First-principles data

RPBE on rescaled r²SCAN geometries run on RhSi (space group Pnma, #62), interstitial phosphorus atom (P_i), preferred site, P chemical potential from P2(g) (remark: not checked against measurements; the lowest interstitial has a host atom off its site, which may take a high barrier to reach; in the undisturbed crystal it would dissolve less, bind to vacancies more strongly and perhaps move faster) finished: solution energy (without zero-point energy) = 1.87 eV, solution energy (with zero-point energy from r2SCAN) = 1.91 eV
PBEsol ΔSCF on r²SCAN+rVV10 geometries run on OH-terminated amorphous HfO2 (6.7 OH nm⁻²), O atom (in a molecule with no bond to the surface; bonded to C; one of 6 alike) of intact adsorbed Mo(CO)6, adsorbed at an areal density of 0.84/nm² (remark: its lab check passed, but had no case like this; one small patch, and a learned potential made the glass) finished: core-level O 1s binding energy (from the vacuum level of the adsorbate-free surface, calibrated to one measured line) = 538.71 eV, core-level O 1s binding-energy shift (relative to the substrate's own line) = 4.19 eV
HSE run on O vacancy with 2 H atoms added near the interface between SiO2 and the polar faces of GaN, SiO2/GaN interface #1 (Ga-polar, (0001)), 0.7 Å on the amorphous SiO2 side (remark: one site in one model; not checked against measurements) finished: binding energy (positive if bound) relative to 2 free H atoms (charge +2 before and after) = 6.04 eV, binding energy (positive if bound) relative to 2 free H atoms (charge +1 before and after) = 5.60 eV, binding energy (positive if bound) relative to 2 free H atoms (charge 0 before and after) = 5.81 eV, binding energy (positive if bound) relative to 2 free H atoms (Fermi level at mid-gap of GaN) = 6.04 eV, binding energy (positive if bound) relative to 2 free H atoms (Fermi level at the CBM of GaN) = 5.81 eV
optB88-vdW//rev-vdW-DF2 run on Si3H8_ad → SiH3SiH2_ad + SiH3_ad on F-precovered Mo3Si(110) (Si-term., 14.8 F_ad/nm²), slab cell with a surface area of 1.35 nm² (remark: the same calculation in rev-vdW-DF2 missed its lab check on clean surfaces' barriers; the surface itself rearranges; the layer rearranges into a higher form than its reference, and a lower one may exist; the layer rearranges into a lower form than its reference; the layer has a lower arrangement that the search missed; counts from the reactant's rearranged layer; the top may be too high, as its layer is in a higher form than the reactant's; may include a further rebuilding of the surface; the barrier may be too low, as DFT didn't follow the whole path; an earlier saddle may be higher) finished: reverse activation barrier from the separately adsorbed products = 3.10 eV